Calculated properties

| Compound | Symmetry | Method | Largest spin moment on one atom [μB] | experiment |
|---|---|---|---|---|
| NiK2F5 | C2/m | r2SCAN | 2.160 | - |
| Ba2NiWO6 | Fm-3m | PBEsol | 1.591 | ordered moment 2.3 μB (perovskite, for Ni, neutron diffraction) |